Computed values

| Crystal | Space group | System | Method | Remark | Result |
|---|---|---|---|---|---|
| Li4Ba3Sn8 | C2/m | electrons | HSE06 + spin-orbit coupling | - | Seebeck coefficient at 300 K (doping 1e+18 per cm³) -40 μV/K; Seebeck coefficient at 300 K (doping 1e+19 per cm³) -41 μV/K; Seebeck coefficient at 300 K (doping 1e+20 per cm³) -40 μV/K; Seebeck coefficient at 300 K (doping 1e+21 per cm³) -7 μV/K |
| Mg5O6Zn | C2/m | electrons as charge carriers | r²SCAN + spin-orbit coupling | - | Seebeck coefficient at 300 K (doping 1e+18 per cm³) -360 μV/K; Seebeck coefficient at 300 K (doping 1e+19 per cm³) -174 μV/K; Seebeck coefficient at 300 K (doping 1e+20 per cm³) -50 μV/K |
| beta-iron tetraphosphide | C2/c | holes | r²SCAN + spin-orbit coupling | The undoped crystal's own electrons and holes change the coefficient by 10 μV/K or more up to 10¹⁸ per cm³ at 900 K, and the second set's often at heavier doping and lower temperature too. Those values hang on the gap, and on giving electrons and holes the same relaxation time. r2SCAN usually makes a gap too narrow | Seebeck coefficient at 300 K (doping 1e+18 per cm³) 612 μV/K; Seebeck coefficient at 300 K (doping 1e+19 per cm³) 414 μV/K; Seebeck coefficient at 300 K (doping 1e+20 per cm³) 219 μV/K; Seebeck coefficient at 300 K (doping 1e+21 per cm³) 62 μV/K |
| GePtZr | Pnma | holes | HSE06 + spin-orbit coupling | - | Seebeck coefficient at 300 K (doping 1e+18 per cm³) -25 μV/K; Seebeck coefficient at 300 K (doping 1e+19 per cm³) -23 μV/K; Seebeck coefficient at 300 K (doping 1e+20 per cm³) -1 μV/K; Seebeck coefficient at 300 K (doping 1e+21 per cm³) 46 μV/K |
| BaIn2O4 | P2_1/m | electrons as charge carriers | r²SCAN + spin-orbit coupling | - | Seebeck coefficient at 300 K (doping 1e+18 per cm³) -356 μV/K; Seebeck coefficient at 300 K (doping 1e+19 per cm³) -170 μV/K; Seebeck coefficient at 300 K (doping 1e+20 per cm³) -49 μV/K |
| molybdenum sulfide selenide (MoSeS) | P-3m1 | electrons as charge carriers | r²SCAN + spin-orbit coupling | The undoped crystal's own electrons and holes change the coefficient by 10 μV/K or more up to 10¹⁹ per cm³ at 900 K, and the second set's often at heavier doping and lower temperature too. Those values hang on the gap, and on giving electrons and holes the same relaxation time. r2SCAN usually makes a gap too narrow. HSE06 gives these bands a gap of 1.29 eV | Seebeck coefficient at 300 K (doping 1e+18 per cm³) -647 μV/K; Seebeck coefficient at 300 K (doping 1e+19 per cm³) -450 μV/K; Seebeck coefficient at 300 K (doping 1e+20 per cm³) -260 μV/K; Seebeck coefficient at 300 K (doping 1e+21 per cm³) -101 μV/K |
| BrCuH6N2 | C2/c | electrons as charge carriers | r²SCAN + spin-orbit coupling | - | Seebeck coefficient at 300 K (doping 1e+18 per cm³) -407 μV/K; Seebeck coefficient at 300 K (doping 1e+19 per cm³) -216 μV/K; Seebeck coefficient at 300 K (doping 1e+20 per cm³) -70 μV/K |
| CaAgGaF6 | P-31c | holes | r²SCAN + spin-orbit coupling | The holes are so heavy that they may hop rather than move in bands, which the calculation assumes | Seebeck coefficient at 300 K (doping 1e+18 per cm³) 802 μV/K; Seebeck coefficient at 300 K (doping 1e+19 per cm³) 604 μV/K; Seebeck coefficient at 300 K (doping 1e+20 per cm³) 405 μV/K; Seebeck coefficient at 300 K (doping 1e+21 per cm³) 206 μV/K |